{"compound": "gaseous Si2H5(NiPr2)", "system": "name: (diisopropylamino)disilane", "method": "binary-encounter-Bethe (BEB) theory on G0W0 levels//ωB97X-D3(BJ)", "remark": "this method missed its lab check", "maximum total EI cross section [Å²]": 28.8}